{"compound": "amorphous In-Ga-O with In:Ga = 3:1", "system": "Ga atom (bonded to 4 O; 2.04 Å from the defect) at an O vacancy (charge +2; the missing O was bonded to 1 In and 2 Ga; nearest metals Ga at 2.0 Å, Ga at 2.1 Å, In at 2.2 Å, Ga at 3.2 Å and In at 3.2 Å)", "method": "r2SCAN", "remark": "such values missed their lab check; a learned potential made the glass", "nuclear quadrupole coupling constant C_Q of ⁷¹Ga [MHz]": 30.3, "asymmetry parameter η of the electric field gradient tensor": 0.26}
{"compound": "water-induced Si–C bond rupture in a low-κ organosilicate modeled as a SiF3-CH3 cluster in aqueous solution", "system": "in pure water, 3 extra waters treated explicitly, associative pathway other than the most favorable one found", "method": "ωB97M-V/C-PCM//B3LYP-D4", "remark": "this method missed its lab check", "ΔG‡ at 25 °C (maximum rise in G from the reactants or any prior minimum) [kJ mol⁻¹]": 159.9}